{"formula": "tetragonal Pd2SrBa2", "sg": "P4/mbm", "xc": "r²SCAN", "formation energy [eV/atom]": -0.47}
{"formula": "tetragonal HfF4", "sg": "I41/amd", "xc": "r²SCAN", "formation energy [eV/atom]": -4.03, "expt.": "HfF4 (monoclinic, C2/c): formation enthalpy -461.4 kcal/mol (298 K)"}
{"formula": "tetragonal TaTiCoO6", "sg": "P42nm", "xc": "r2SCAN+U", "formation energy [eV/atom]": -2.63}
{"formula": "tetragonal Zn6ScY", "sg": "P4/mmm", "xc": "r²SCAN", "formation energy [eV/atom]": -0.30}
{"formula": "monoclinic GaRh2P", "sg": "P21/c", "xc": "r²SCAN", "formation energy [eV/atom]": -0.74}
{"formula": "orthorhombic PtPdNi4", "sg": "Pmmm", "xc": "r²SCAN", "formation energy [eV/atom]": -0.02}
{"formula": "C10H8Br2Cl2CuN2", "sg": "P21/c", "xc": "r2SCAN+rVV10", "formation energy [eV/atom]": -0.10}
{"formula": "In3O3N", "sg": "R-3m", "xc": "r²SCAN", "formation energy [eV/atom]": -1.31}
{"formula": "tetragonal TaRbCs2Te4", "sg": "I-42m", "xc": "r2SCAN+rVV10", "formation energy [eV/atom]": -0.96}
{"formula": "trigonal VNpCsBr6", "sg": "P312", "xc": "r2SCAN+U", "formation energy [eV/atom]": -1.72}
{"formula": "tetragonal FeMnNbTi", "sg": "P4mm", "xc": "r²SCAN", "formation energy [eV/atom]": -0.07}
{"formula": "monoclinic Ni7Sb3", "sg": "C2/m", "xc": "r²SCAN", "formation energy [eV/atom]": -0.03}
{"formula": "orthorhombic Pd4Mg4La3", "sg": "Immm", "xc": "r²SCAN", "formation energy [eV/atom]": -0.65}
{"formula": "triclinic VS2I2", "sg": "P-1", "xc": "r2SCAN+rVV10", "formation energy [eV/atom]": -0.60}
{"formula": "SrIr3Ga4", "sg": "P4/mmm", "xc": "r²SCAN", "formation energy [eV/atom]": -0.52}
{"formula": "Sc2Ni2Zn", "sg": "P4/mbm", "xc": "r²SCAN", "formation energy [eV/atom]": -0.43}
{"formula": "orthorhombic Re2Mo2NiS8", "sg": "Imm2", "xc": "r²SCAN", "formation energy [eV/atom]": -0.75}
{"formula": "rhombohedral Al9Co8Ti13", "sg": "R3m", "xc": "r²SCAN", "formation energy [eV/atom]": -0.50}
{"formula": "orthorhombic CH7ClCuN2O6", "sg": "Pnma", "xc": "r2SCAN+U+rVV10", "formation energy [eV/atom]": -0.53}
{"formula": "EuHo2S4", "sg": "Pnma", "xc": "r²SCAN", "formation energy [eV/atom]": -2.45}
{"formula": "trigonal IrRhSrP2", "sg": "P3221", "xc": "r²SCAN", "formation energy [eV/atom]": -1.08}
{"formula": "monoclinic SnGaTl2Se4", "sg": "C2", "xc": "r2SCAN+rVV10", "formation energy [eV/atom]": -0.50}
{"formula": "triclinic RuHF6", "sg": "P-1", "xc": "r2SCAN+rVV10", "formation energy [eV/atom]": -1.85}
{"formula": "monoclinic ZrLiKS3", "sg": "P21/m", "xc": "r²SCAN", "formation energy [eV/atom]": -1.73}